Calculations on the unimolecular decomposition ZrCl2I⁻ → I + ZrCl2⁻ in vacuum with ωB97M-V//ωB97X-D3(BJ) (remark: not checked against measurements; includes a large, rough spin-orbit shift; a ground state's spin is unsure) yield a dissociation energy at 0 K of 3.73 eV.
Calculations on the gas-phase dissociation CFCl⁻ → CF⁻ + Cl with ωB97M-V//ωB97X-D3(BJ) (remark: not checked against measurements) yield a dissociation energy at 0 K of 4.00 eV.